Simulation summary

Task: estimate the r2SCAN-D4/SMD//B3LYP-D4 result for Si–N bond cleavage in the silicon nitride cluster model Si(OH)$_{3}$-NHSiH$_{3}$ by F⁻ with NH$_{4}$⁺ in aqueous solution (1 M pre-complexed etchant, +3 explicit H2O, associative route) (remark: this method missed its lab check; in ωB97M-V/SMD it lies below a neighboring minimum, so is no barrier from that side).
Answer: ΔG(TS3, Si–N cleavage + H transfer) vs. separated reactants at 25 °C 9.5 kJ/mol

Task: estimate the LC-ωPBE-D3(BJ)/SMD//B3LYP-D4 result for the aqueous reaction of the F⁻ ion with BF$_{2}$-OSi(OH)$_{3}$ (a cluster representing borosilicate glass) that breaks the B-O bond (1 M etchant, 3 more waters treated explicitly, associative channel) (remark: this method missed its lab check).
Answer: Gibbs free energy of association of the separated reactants into the reactant complex at 25 °C 20.5 kJ/mol, free-energy difference at 25 °C (first intermediate, an adduct, minus separated reactants) -46.5 kJ/mol, Gibbs energy ΔG of transition state 2 (transfer of hydrogen) relative to the infinitely separated reactants at 25 °C 24.6 kJ/mol, ΔG(separated reactants → adduct Int2) at 25 °C -1.5 kJ/mol, Gibbs energy of the third transition state relative to the separated reactants (B-F forms and B-O breaks, 25 °C) 62.1 kJ/mol and relative free energy of the product complex (PC) at 25 °C, with the sum of the isolated reactants set to zero -63.1 kJ/mol

Task: estimate the B2GP-PLYP-D3(BJ)//ωB97X-D3(BJ) result for the gas-phase ion-pair formation e⁻ + nPrSH → nPr⁺ (rearranged) + SH⁻ + e⁻ (parent molecule: 1-propanethiol) (remark: not checked against measurements).
Answer: thermochemical threshold at 0 K 8.05 eV

Q: What does r2SCAN on HSE06 geometries give for Cu on Hf's site in monoclinic HfO2 (space group P21/c) (charge +1, spin 1, about C1 symmetry, nucleus: Hf with 7 O at 2.03 to 2.32 Å, 2.32 Å from the atom with the most spin) (remark: a lower, rearranged state exists; the ground state is unsure)?
A: The net unpaired spin inside the atomic Voronoi polyhedron is -0.017 electrons.

Task: estimate the ωB97M-V/SMD//B3LYP-D4 result for the intermediate in the aqueous oxidation of the Si-Si bond of Si(OSiH3)3-SiH3 (a cluster model of silicon under its native oxide) by HO2⁻ (3 further explicit waters, etchant at 1 mol/L, multistep oxidation; at this point: adduct).
Answer: Wiberg bond order between the central Si and the leaving Si 0.83, IAO atomic charge at the Si centre 1.51 e and partial charge on the leaving silicon from intrinsic atomic orbital analysis 0.28 e

Q: What does transition-state theory with Eckart tunneling on PBE0-D3(BJ)//ωB97X-D3(BJ) give for the gas-phase reaction Si(CH3)3(NHSi(CH3)3) + SiH3OH → Si(CH3)3(OSiH3) + Si(CH3)3(NH2) (second reactant: a molecular model of a lone silanol, in its smallest model; surface modeled: silica) (remark: not checked against measurements)?
A: The log10 rate constant (cm3 molecule-1 s-1, 100 °C, high-P limit) is -25.9, the log10 rate constant (cm3 molecule-1 s-1, 200 °C, high-P limit) is -23.7, the log10 rate constant (cm3 molecule-1 s-1, 300 °C, high-P limit) is -22.3 and the log10 rate constant (cm3 molecule-1 s-1, 400 °C, high-P limit) is -21.3.

Q: What does r2SCAN ΔSCF on r2SCAN+rVV10 geometries give for a surface F atom (bonded to 3 La; 0.2 Å below the surface's top heavy atom; one of 10 alike) of fluorinated hexagonal La2O3(0001), with 15.0 F per nm² (remark: its lab check passed, but had no case like this; one of several forms of this termination; the surface is metastable, as it has a lower form; a little less sure, as it converged slowly)?
A: The F 1s XPS binding energy on the vacuum scale with single-line experimental calibration is 690.09 eV.

Task: estimate the HSE06+rVV10 on r2SCAN+rVV10 geometries result for Sn adatom on free-standing 1H-WS$_{2}$ monolayer with a WS_3 vacancy cut from the upper face, one W removed with three of its S neighbours (as adsorbed, incident from above, supercell with 77 atoms in the sheet).
Answer: E$_{HOMO}$ vs. vacuum level on the side with the atom -5.34 eV and lowest unoccupied eigenvalue aligned to the electrostatic vacuum potential on the atom's side -4.59 eV